Calculated properties

| crystal | symmetry | system | functional | electronic DOS in a window of about ±0.2 eV centered on the Fermi energy [states/eV per atom] |
|---|---|---|---|---|
| Pd₃TeS₃Se₂ | Cm, monoclinic | in the unit cell of Pt₃TeS₃Se₂ | TPSS | 0.392 |